Task: estimate the r²SCAN+rVV10 result for Pu2PbKBr8 in P2/m, #10.
Answer: E_f -1.68 eV per atom

Task: estimate the DFT-r2SCAN result for PtCu2 in I41/amd.
Answer: E_f -0.16 eV per atom

Q: What does DFT-r2SCAN give for Ti2ON2 in P1, #1?
A: The E_f is -2.13 eV per atom.

Q: What does r²SCAN+rVV10 give for KSbBr4 in C2/c, #15?
A: The E_f is -1.08 eV per atom.

Q: What does r²SCAN+rVV10 give for TlSrPO4 in P21/m?
A: The E_f is -2.56 eV per atom.

Q: What does r²SCAN+rVV10 give for Cs4RbNaSb2 in P-6m2?
A: The E_f is -0.54 eV per atom.

Q: What does DFT-r2SCAN give for Y3Mg3PtCuGa in P-6?
A: The E_f is -0.60 eV per atom.

Task: estimate the r²SCAN+rVV10 result for PmRbTe2 in R-3m, #166.
Answer: E_f -1.67 eV per atom

Task: estimate the DFT-r2SCAN result for Al2Pd9Cr in P4/mmm, #123.
Answer: E_f -0.46 eV per atom

Task: estimate the DFT-r2SCAN result for Y3CaS4 in I4/mmm, #139.
Answer: E_f -2.30 eV per atom

Q: What does DFT-r2SCAN give for La2PdZn5 in Cmcm?
A: The E_f is -0.47 eV per atom.

Q: What does DFT-r2SCAN give for Ga12Pd6Ba in R-3m, #166?
A: The E_f is -0.52 eV per atom.

Task: estimate the r²SCAN+rVV10 result for HgBa6Te3I2 in C2/m, #12.
Answer: E_f -1.69 eV per atom

Task: estimate the DFT-r2SCAN result for ZrTi2PtN in P4/mmm.
Answer: E_f -1.29 eV per atom

Q: What does DFT-r2SCAN give for Pd4CuIn in C2/m?
A: The E_f is -0.32 eV per atom.

Task: estimate the r²SCAN+U result for CrIrSbO6 in P42nm.
Answer: E_f -1.65 eV per atom

Q: What does r²SCAN+U give for VNb3Mn2O12 in Pc, #7?
A: The E_f is -2.72 eV per atom.

Q: What does r²SCAN+U give for FeNa3O3 in Cc, #9?
A: The E_f is -1.69 eV per atom.

Q: What does DFT-r2SCAN give for TiMg6Y in P4/mmm, #123?
A: The E_f is 0.00 eV per atom.

Q: What does DFT-r2SCAN give for Mg2PdCu in P4/mmm?
A: The E_f is -0.39 eV per atom.

Task: estimate the DFT-r2SCAN result for In5Au3Yb2 in Cmc2_1, #36.
Answer: E_f -0.59 eV per atom

Q: What does r²SCAN+rVV10 give for Bi2InZnBa in C2/m, #12?
A: The E_f is -0.40 eV per atom.

Q: What does r²SCAN+rVV10 give for Bi4Sn3Ba2 in P-1, #2?
A: The E_f is -0.48 eV per atom.

Q: What does r²SCAN+U give for Ra2MnB6O12 in R-3?
A: The E_f is -2.82 eV per atom.

Q: What does DFT-r2SCAN give for SnIrRhZr in I-4m2, #119?
A: The E_f is -0.77 eV per atom.

Q: What does DFT-r2SCAN give for ZnMnScS4 in Imma?
A: The E_f is -1.35 eV per atom.

Q: What does DFT-r2SCAN give for CaCd3C4O12 in R32, #155?
A: The E_f is -1.71 eV per atom.

Q: What does DFT-r2SCAN give for Ba3Pt2Sn4 in C2/m?
A: The E_f is -0.83 eV per atom.

Q: What does DFT-r2SCAN give for Ni12NbGe3 in P4/mmm, #123?
A: The E_f is -0.25 eV per atom.

Q: What does DFT-r2SCAN give for ZnMnCr2N in Amm2, #38?
A: The E_f is -0.34 eV per atom.

Q: What does r²SCAN+rVV10 give for Np2LiKTe4 in Cmcm, #63?
A: The E_f is -1.35 eV per atom.

Task: estimate the DFT-r2SCAN result for AgPd3Ca3 in Cmcm, #63.
Answer: E_f -0.61 eV per atom